Simulation summary

Al(C2H5)F2 on Al-terminated D0₂₃-ZrAl3(110) by detailed balance with unit sticking on RPBE//rev-vdW-DF2 (remark: the same calculation in rev-vdW-DF2 missed its lab check on binding energies) -> log10 of the rate constant for desorption in s⁻¹ at 200 °C 4.8, log10 of the rate constant for desorption in s⁻¹ at 300 °C 7.1, log10 of the rate constant for desorption in s⁻¹ at 400 °C 8.6
4H-carborundum in P6_3mc, Mg_Si–C_i complex, k configuration on the Si sublattice, M(q = -1) = 1 μ_B, M(q = -2) = 0 μ_B by r2SCAN meta-GGA (remark: such values missed their lab check) -> emission linewidth at 0 K for hole capture by the -2 charge state 0.44 eV
Mo in Im-3m, N-S pair (interstitial N and S on Mo's site), 108-site supercell by r2SCAN meta-GGA (remark: not checked against measurements; the interaction reaches far, so further shells and periodic images may matter; only an order of magnitude, with no vibrational entropy) -> log₁₀ K_pair at 100 °C (dilute-limit equilibrium ratio of pair concentration to the product of isolated-solute concentrations, all per host atom) 14.1, log₁₀ K_pair at 400 °C (dilute-limit equilibrium ratio of pair concentration to the product of isolated-solute concentrations, all per host atom) 7.6
[Fe(C2H5O7P2)(H2O)4]⁻(aq), octahedral, quintet, ligand bound by 2 phosphoryl O, protonated at alcohol O and phosphoryl O; ligand, in any protonation state: 1-hydroxyethane-1,1-diphosphonate by ωB97M-V/SMD//B3LYP-D4 with no outer waters -> lowest Fe–O(P) Wiberg bond order 0.16, highest Fe–phosphoryl O Wiberg bond index to the ligand 0.25, smallest Fe–O(water) Wiberg bond index (WBI) 0.14, greatest Fe–O_w Wiberg index among the water ligands 0.15
interstitial hydrogen near the Si3N4/Si(111) heterointerface, interface 2, 2.4 Å deep in Si, 1 bonded Si neighbours when charged +1, 1 when charged -1 by r2SCAN meta-GGA (remark: one site in one model; shallow levels aren't counted) -> Fermi-level-independent charge state within the band gap of Si 1 e
Ru₁ on 1.5% biaxially strained (tensile) monolayer WSe2 by HSE06//r²SCAN+rVV10 (remark: the same calculation in r2SCAN+rVV10 missed its lab check on barriers) -> surface migration energy by the hopping mechanism, easiest direction 0.847 eV
(111) face of bare aluminum, ordered monolayer of the alkyne C14H26 (R-C≡CH → RCC* + ½ H2, R = dodecyl), grafting density 3.63 molecules/nm², 1 per simulation cell by r²SCAN+rVV10 on rev-vdW-DF2 geometries (remark: this kind of calculation missed its lab check; such changes were mostly too negative; a thicker slab binds a little more weakly) -> WF shift vs. uncoated substrate -1.31 eV
zinc-blende SiGe in F-43m, interstitial vanadium (V, which isn't a vacancy), an ordered alloy, charge +1, spin 2, about Td symmetry by PBEsol on HSE06 geometries (remark: the ground state is unsure; not a gapped ground state in this method) -> net unpaired spin on all germanium atoms combined 0.90 electrons, net unpaired spin on all silicon atoms combined 0.88 electrons, net unpaired spin on all vanadium atoms combined 2.21 electrons
substitutional Al_Hf defect at the (010) 180° domain wall of Pca2_1 Hf0.5Zr0.5O2, tetragonal pattern preserved, polar layers aligned, layered cation order alternating along c, ε = -1% biaxial ⊥ polar axis, q = -1, site (0, 0, 0) in the non-polar parent cell, 53 Å² of wall per defect by HSE06 on r²SCAN+rVV10 geometries (remark: not checked against measurements; the wall slides freely from some places; the wall is held partway through a step, so it depends on the defects' spacing; uncorrected for its images' field, which can attract the wall) -> energy of attraction between the defect and the domain wall (negative if they repel) 0.356 eV
Al(CH3)3* on Al-terminated Al3Ti(110) precovered by CH3CH(CH3)O* at 3.6 nm⁻², simulation cell of 1.4 nm² in the surface plane by r²SCAN+rVV10//rev-vdW-DF2 (remark: the same calculation in rev-vdW-DF2 missed its lab check on clean surfaces; an adsorbed state may be short-lived; it binds differently on the clean surface) -> adsorption energy relative to that on the clean surface (positive = destabilized) 0.68 eV
β-gallium sesquioxide in C2/m, Ag_Ga defect, charge +1, spin 1/2, on the Ga site with 6 O at a mean 2.00 Å, about C1 symmetry, nucleus: Ag with 6 O at 1.98 to 2.22 Å, part of the defect, 2.15 Å from the atom with the most spin by DD-PBE0 on HSE06 geometries -> ∫(ρ↑ − ρ↓) dV over the atom's Voronoi cell 0.305 electrons
reaction AlH(Cp)* → Al(Cp)* + H* on Al-terminated Ni2Al3(10-11) by optB88-vdW//rev-vdW-DF2 (remark: the same calculation in rev-vdW-DF2 missed its lab check) -> forward barrier E_a,fwd, referenced to the adsorbed reactant 0.24 eV
a free-standing (011) film of 8 cation layers cut from polar orthorhombic (Pca21) Hf0.5Zr0.5O2, polar axis c, Hf and Zr in alternate planes, at -3% biaxial strain, bare by r²SCAN+rVV10 (remark: not checked against measurements; includes the effect of the field from its faces' net charge; it may have no barrier to the lower form; only metastable) -> slab excess energy over the equally strained bulk, divided by the combined area of both faces 2.361 J/m^2, relative energy (unstrained monoclinic P21/c bulk taken as zero) 765.0 meV per cation, E − E_min (E_min: lowest energy found for this film) 218 meV per cation
perovskite NaTaO3, (111) film at 0% biaxial strain, space group P21/c by r²SCAN+rVV10 (remark: not checked against measurements; functionals give different space groups) -> effective CN of Ta atoms 6, largest deviation of Ta from its ideal lattice site 0.00 Å, largest deviation of O from its ideal lattice site 0.44 Å
amorphous In-Zn-O with In:Zn = 1:1, In atom (bonded to 5 O and 1 H; to 6 O without the defect; 1.99 Å from the defect) at an O vacancy holding two H (charge +2; as one H on metal and a hydroxyl; the missing O was bonded to 3 In; nearest metals In at 1.9 Å, In at 2.3 Å, In at 2.7 Å, Zn at 3.3 Å and Zn at 3.4 Å) by r2SCAN meta-GGA (remark: such values missed their lab check, which had only other elements; a learned potential made the glass; includes a lasting rearrangement of the glass; the sign means little, as η is near 1) -> ¹¹⁵In nuclear quadrupole coupling constant (C_Q) 110 MHz, EFG tensor asymmetry 0.94
amorphous In-Ga-O with In:Ga = 1:1, In atom (bonded to 5 O; to 6 O without the defect; 2.42 Å from the defect) at an O vacancy (charge 0; the missing O was bonded to 3 In and 1 Ga; nearest metals Ga at 1.5 Å, In at 2.0 Å, In at 2.4 Å, In at 2.5 Å and Ga at 3.5 Å) by r2SCAN meta-GGA (remark: not checked against measurements; a learned potential made the glass; with the core hole its sign may differ) -> initial-state chemical shift of the In 1s binding energy from its mean in the defect-free film -0.16 eV, initial-state In 1s core-level shift (CLS) from the same atom's binding energy in the pristine structure 0.24 eV
V2AlC in P63/mmc, Be migration by the interstitial mechanism by PBEsol on r²SCAN geometries (remark: not checked against measurements) -> barrier to migration parallel to the (001) plane 0.99 eV, upper limit on the migration energy for diffusion in all three dimensions 3.49 eV, dissolution energy of Be at the rate-limiting saddle point (reference: bulk beryllium) 2.91 eV
FeCl2(10-14) surface, reaction Fe* + 2 Cl* + pyridine(g) → Fe vacancy + FeCl2(py)(g) (py = pyridine) at a top Fe atom (originally bonded to 5 Cl), lateral cell area of 1.50 nm² by r²SCAN+rVV10 (remark: not checked against measurements; includes a rearrangement of the surface; the vacancy's form may be peculiar to r2SCAN+rVV10) -> overall reaction energy, normalised to the number of atoms removed 0.92 eV
reaction Ti(CH3)2Cp2* → Ti(CH3)2(Cp)* + (Cp)* on Si-terminated C49-TiSi2(021) (axes a < c < b) by r²SCAN+rVV10//rev-vdW-DF2 (remark: this method puts whole depositions too far uphill) -> Δ_rE for separately adsorbed species -0.02 eV
m-ZrO2 (001) slab in vacuum (P21/c, 6 cation layers), 2×1 cell, bare, 1 Mg and 1 V_O per 54 Å² cell with Mg substituted for Zr, dopants in the outermost cation layer by r²SCAN+rVV10 (remark: not checked against measurements) -> mean change on doping in the bond vectors of cation layer 1, counted from the face near the dopants 0.49 Å, mean change on doping in the bond vectors of cation layer 2, counted from the face near the dopants 0.23 Å, mean change on doping in the bond vectors of cation layer 3, counted from the face near the dopants 0.06 Å, mean change on doping in the bond vectors of cation layer 4, counted from the face near the dopants 0.03 Å, mean change on doping in the bond vectors of cation layer 5, counted from the face near the dopants 0.01 Å, mean change on doping in the bond vectors of cation layer 6, counted from the face near the dopants 0.01 Å
gallium dangling bond back-bonded to three nitrogen atoms near the interface of SiO2 on polar Al0.25Ga0.75N faces, 0.6 Å into the Al0.25Ga0.75N from interface 1, the metal face, (0001), of Al0.25Ga0.75N against SiO2, total charge 0, reaction: among the atoms of Ga• + HF, a step that breaks F-H and forms Al-F and O-H by r²SCAN+rVV10 (remark: one path at one site in one model; an end point may not be fully relaxed; not checked against measurements) -> E_IS − E(DB⁰) − E(HF, gas) -0.79 eV
decomposition of adsorbed C2H5 to adsorbed CH3 and adsorbed CH2 on the Ir(100) surface by r²SCAN+rVV10//rev-vdW-DF2 (remark: not checked against measurements) -> Δ_rE for separately adsorbed species -0.34 eV
(0001)-oriented wurtzite ZnO between short-circuited (110)-oriented WSi2 electrodes, 8 cation planes thick, tetragonal WSi2 strained to fit the film, abrupt single-domain model, planes counted from the interface that the polarization points away from by r²SCAN+rVV10 (remark: not checked against measurements; the electrode is strained by up to 5.8%) -> polar cation–anion off-centring along the film normal in cation layer 1 0.66 Å, polar cation–anion off-centring along the film normal in cation layer 2 0.66 Å, polar cation–anion off-centring along the film normal in cation layer 3 0.65 Å, polar cation–anion off-centring along the film normal in cation layer 4 0.65 Å, polar cation–anion off-centring along the film normal in cation layer 5 0.65 Å, polar cation–anion off-centring along the film normal in cation layer 6 0.65 Å
ditungsten nitride (W2N) in I4_1/amd, isolated 0.21 nm thick (100) slab, 1-atomic-layer slab by PBEsol on rescaled r²SCAN geometries (remark: not checked against measurements) -> E − E_bulk per atom at 0 K 2.038 eV/atom, surface excess energy based on nominal area at 0 K 2.93 J/m^2